{"compound": "NiPt2AgCu4", "space_group": "Pmm2", "method": "r²SCAN", "E_form [eV/atom]": 0.0}
{"compound": "SnPb3S3Se", "space_group": "No. 160", "method": "PET-OMAD-S (machine-learned potential)", "E_form [eV/atom]": -0.5}